DFT results

[vdW-DF] Sr2Sc4SO7 (space group C2/m) (remark: doubtful: it includes the strain energy of another functional's geometry): energy of mixing ΔE_mix (reference states: SrSc2O4 and SrSc2S4, both in space group Cmcm) = 24.82 meV atom⁻¹